First-principles data

We ran r2SCAN on BAs (F-43m) (hydrostatic tensile loading) and found that its shortest B-As distance (among the unstrained crystal's neighbours, at the highest stress) is 2.4 Å and its longest B-As distance (among the unstrained crystal's neighbours, at the highest stress) is 2.40 Å.
When an O atom (bonded to 3 Ga; 3.41 Å from the defect) at an O vacancy (charge +2; the missing O was bonded to 3 Ga; nearest metals Ga at 2.4 Å, Ga at 2.5 Å, Ga at 2.7 Å, Ga at 3.1 Å and Ga at 3.7 Å) in Ga$_{2}$O$_{3}$ in the amorphous phase is calculated with HSE06 on r2SCAN geometries (remark: such values missed their lab check; a learned potential made the glass; includes a lasting rearrangement of the glass), the quadrupole coupling C_Q of ¹⁷O is -5.12 MHz.
We ran RPBE//r2SCAN+rVV10 on the etch step (*Si)SiBr3 + HBr(g) → *SiH + SiBr4(g) (HBr breaking the last Si-Si back bond; once the site has reacted with 2 HBr) on H-Si(111) surface with each top Si atom singly terminated (1.15 nm² surface cell) (remark: r2SCAN+rVV10 missed its lab check on barriers) and found that its activation barrier (from the adsorbed state) is 0.79 eV, its transition-state energy (relative to the separated reactants) is 0.83 eV and its overall barrier (largest rise from any state to a later one, desorption included) is 0.83 eV.
We ran r2SCAN with HSE06 band edges on interstitial zinc in C (Fd-3m) (dopant-favourable growth limit, μ_Zn − μ_Zn(elemental) = 0 eV) (remark: a lower state may be missing; an unsure finite-size correction; not checked against measurements) and found that its formation energy with Fermi level at valence band top (charge +2) is 15.84 eV.
When the reaction Co(iPr-dad)2* → Co(CH3CH(CH3)NCHCNCH(CH3)CH3)(iPr-dad)* + H* on Co/Si-terminated CoSi(100) precovered with 3.8 I per nm² (1.56 nm² cell, iPr-dad: 1,4-diisopropyl-1,4-diazabutadiene) is calculated with rev-vdW-DF2 (remark: this method missed its lab check on clean surfaces' barriers; the search may have missed a lower arrangement of the layer), the activation barrier from the adsorbed reactant is 0.87 eV.
When the reaction SiH3SiH2* → SiH3* + SiH2* on Si-terminated IrSi(011) (axes b < a < c) precovered with 10.2 F per nm² (surface cell area 1.57 nm²) is calculated with harmonic transition-state theory on RPBE//rev-vdW-DF2 (remark: the surface itself rearranges; the layer rearranges into a lower form than its reference; an adsorbed state may be short-lived; the layer has a lower arrangement that the search missed; counts from the reactant's rearranged layer; the top may be too high, as its layer is in a higher form than the reactant's; the search may have missed a lower arrangement of the layer; may include a further rebuilding of the surface; the barrier may be far too high, as the top wasn't joined to the reactant; no saddle, as the path falls straight to the products), the log10 of the forward rate constant in s⁻¹ (200 °C) is -10.0, the log10 of the forward rate constant in s⁻¹ (300 °C) is -6.2 and the log10 of the forward rate constant in s⁻¹ (400 °C) is -3.6.
We ran HSE06 on an aluminum–aluminum defect pair ($\mathrm{Al_{Si}}$–$\mathrm{Al_{Si}}$) in β-Si$_{3}$N$_{4}$ (P6$_{3}$/m) (charge -1, spin 1/2, about Cs symmetry, nucleus: Si with 4 N at 1.74 Å, 3.33 Å from the atom with the most spin, mean of 2 alike) and found that its net spin on the atom (in its Voronoi cell) is 0.000 electrons and its net d spin on the atom (in its PAW sphere) is 0.001 electrons.
We ran RPBE//rev-vdW-DF2 on Mo(PF$_{3}$)$_{6}$(a) → Mo(PF$_{3}$)$_{5}$(a) + PF$_{3}$(a) on iodine-precovered molybdenum (110) at 3.4 I nm⁻² (surface cell area 1.75 nm²) (remark: an adsorbed state may be short-lived; the barrier may be too high, as the path starts above the reactants' lowest state; only an estimate, as no saddle converged) and found that its reverse activation barrier from the separately adsorbed products is 0.63 eV.
We ran PBEsol on HSE06 geometries on a scandium–carbon defect pair ($\mathrm{Sc_{Al}}$–$\mathrm{C_{N}}$) in AlN (charge 0, spin 1/2, about C3v symmetry, nucleus: N with 4 Al at 1.88 to 1.90 Å, 3.16 Å from the atom with the most spin, mean of 6 alike) and found that its isotropic ¹⁴N hyperfine coupling a is -0.37 MHz, its axial ¹⁴N hyperfine coupling b (A∥ = a + 2b) is 0.12 MHz, its quadrupole coupling eQVzz/h of ¹⁴N is -0.28 MHz and its net spin on the atom (in its Voronoi cell) is 0.000 electrons.
We ran r2SCAN+rVV10 on rescaled r2SCAN geometries on the bound Cl–vacancy pair, with the vacancy on the Hf site, in HfN (Fm-3m) (6 N and 4 Hf around Cl, counting Hf vacancy formation relative to pure Hf, Cl supplied by HCl with loss of H$_{2}$) (remark: not checked against measurements) and found that its solution energy (without zero-point energy) is 5.74 eV and its solution energy (with zero-point energy from r2SCAN) is 5.75 eV.
We ran r2SCAN on HSE06 geometries on a fluorine–aluminum defect pair ($\mathrm{F_{O}}$–$\mathrm{Al_{Ti}}$) in rutile (TiO$_{2}$) (charge +1, spin 1/2, about C1 symmetry, nucleus: F with 1 Al at 1.92 Å and 2 Ti at 2.16 to 2.21 Å, part of the defect, 2.78 Å from the atom with the most spin) and found that its net spin on the atom (in its Voronoi cell) is -0.001 electrons.
When interstitial phosphorus in Mo$_{3}$Si (Pm-3n) (favoured position for P, neighbours 1 Si and 3 Mo, strong Si relaxation off the ideal lattice, P supplied by P2 gas) is calculated with r2SCAN (remark: not checked against measurements), the solution energy (without zero-point energy) is 4.46 eV and the solution energy (with zero-point energy) is 4.51 eV.
When O-deficient orthorhombic Pca2_1 Hf$_{0.5}$Zr$_{0.5}$O$_{2}$ with uncompensated vacancies on 1.56% of the O sites (Hf$_{16}$Zr$_{16}$O$_{63}$ SQS (one configuration), (111) film strained biaxially by -2%, collective polarization reversal, anions crossing the cation planes, Pbcm-mediated) is calculated with LDA (remark: not checked against measurements), the switching barrier is 116.5 meV per formula unit, the energy of the reversed state relative to the start, with the dopants left in place is 2.8 meV per formula unit and the spontaneous polarization (half the charge switched along c) is 63.7 μC/cm².
We ran RPBE//rev-vdW-DF2 on the surface reaction Ni(CH$_{2}$CHCH$_{2}$)_ads → Ni(CH$_{2}$CHCH)_ads + H_ads on single-crystal Ni(111) and found that its activation barrier from the adsorbed reactant is 1.08 eV.
When the reaction Ru(Cp)* + H* → Ru* + CpH* on Al/Ru-terminated RuAl(110) is calculated with rev-vdW-DF2 (remark: this method puts whole depositions too far uphill), the reaction energy (each species adsorbed separately) is 1.20 eV.
When an O atom (bonded to 2 In and 2 Zn; 2.85 Å from the defect) at an O vacancy holding one H (charge +1; as H on metal; the missing O was bonded to 5 Zn; nearest metals Zn at 1.9 Å, Zn at 2.0 Å, Zn at 2.1 Å, Zn at 2.4 Å and Zn at 2.5 Å) in amorphous ternary oxide containing indium and zinc in a mole ratio of 1 to 2 is calculated with r2SCAN (remark: not checked against measurements; a learned potential made the glass; without the cell's charged background, about 0.2 eV higher per unit of positive charge; with the core hole its sign may differ), the initial-state O 1s binding-energy shift (relative to its element's mean in the defect-free film) is 0.24 eV and the initial-state O 1s binding-energy shift (relative to the same atom without the defect) is 0.16 eV.